First-principles data

adsorbed SiH3CH3 on Si-terminated NbSi2(10-12) carrying 9.1 pre-adsorbed Cl per nm² (1.53 nm² cell) was studied in RPBE//rev-vdW-DF2 (remark: the layer has a lower arrangement that the search missed; the search may have missed a lower arrangement of the layer; may include a further rebuilding of the surface; a rough estimate, and no saddle), where its penetration barrier through the adlayer, relative to the gas-phase molecule equals 1.67 eV.